{"compound": "Ni2FeMn (100)", "space_group": "I-4m2", "system": "7.0 Å thick layer", "method": "GGA-PBEsol", "remark": "not the ground state; doubtful", "DOS near EF (about ±0.2 eV) [states/eV per atom]": 1.206, "spin polarisation of the electronic states near the Fermi level [%]": -30.21}
{"compound": "TaSSe", "space_group": "P63mc", "system": "2D slab, 4-layer slab", "method": "vdW-DF-C09", "DOS near EF (about ±0.2 eV) [states/eV per atom]": 0.787}
{"compound": "tetragonal rutile VO2 (001)", "system": "7.1 Å thick layer", "method": "GGA-PBE", "DOS near EF (about ±0.2 eV) [states/eV per atom]": 0.452, "spin polarisation of the electronic states near the Fermi level [%]": 95.28, "largest local magnetic moment (spin contribution) [Bohr magnetons]": 0.990}
{"compound": "TaHfSi (010)", "space_group": "Ima2", "system": "6.3 Å thick layer", "method": "GGA-PBEsol", "DOS near EF (about ±0.2 eV) [states/eV per atom]": 1.011}
{"compound": "K", "space_group": "Im-3m", "system": "(110) surface, 14.9 Å film", "method": "GGA-PBE", "DOS near EF (about ±0.2 eV) [states/eV per atom]": 0.903}
{"compound": "CoMn (11-20)", "space_group": "P-6m2", "system": "7.3 Å thick layer", "method": "GGA-PBEsol", "remark": "doubtful", "DOS near EF (about ±0.2 eV) [states/eV per atom]": 2.013}
{"compound": "FePdNi", "space_group": "Imm2", "method": "WC", "DOS near EF (about ±0.2 eV) [states/eV per atom]": 0.720, "avg. Fermi velocity vF [10⁵ m/s]": 3.770, "spin polarisation of the electronic states near the Fermi level [%]": -55.48, "largest local magnetic moment (spin contribution) [Bohr magnetons]": 2.863}
{"compound": "γ-MoC (11-20)", "system": "7.3 Å thick layer", "method": "GGA-PBEsol", "DOS near EF (about ±0.2 eV) [states/eV per atom]": 0.462}
{"compound": "ThRu2B2", "space_group": "Fddd", "system": "(001) surface, 5.0 Å film", "method": "r2SCAN+SOC", "DOS near EF (about ±0.2 eV) [states/eV per atom]": 0.285}
{"compound": "cubic ZrC", "method": "PW91", "DOS near EF (about ±0.2 eV) [states/eV per atom]": 0.152, "avg. Fermi velocity vF [10⁵ m/s]": 5.632}
{"compound": "NiAl", "space_group": "C2/m", "system": "(100) surface, 16.0 Å film", "method": "vdW-DF-C09", "DOS near EF (about ±0.2 eV) [states/eV per atom]": 0.575}
{"compound": "MgPb", "space_group": "Pmma", "system": "(001) surface, 16.0 Å film", "method": "GGA-PBE", "DOS near EF (about ±0.2 eV) [states/eV per atom]": 0.460}
{"compound": "VReB4", "space_group": "P-6m2", "system": "(11-20) surface, 7.1 Å film", "method": "GGA-PBEsol", "DOS near EF (about ±0.2 eV) [states/eV per atom]": 0.434}
{"compound": "rock salt HfN (001)", "space_group": "Fm-3m", "system": "4.5 Å thick layer", "method": "PW91", "DOS near EF (about ±0.2 eV) [states/eV per atom]": 0.475}
{"compound": "orthorhombic CuSrO2", "method": "GGA-PBE", "DOS near EF (about ±0.2 eV) [states/eV per atom]": 0.176}
{"compound": "gamma-CuTi (100)", "system": "9.4 Å thick layer", "method": "RPBE", "DOS near EF (about ±0.2 eV) [states/eV per atom]": 0.915}